| formula | space group | case | functional | mean interatomic distance between platinum and its 4 nearest neighbouring atoms [Å] | mean interatomic distance between cobalt and its 4 nearest neighbouring atoms [Å] |
|---|---|---|---|---|---|
| CoMgPtSi2 | No. 12 | superlattice with a 1 + 1 repeat | r2SCAN | 2.419 | 2.292 |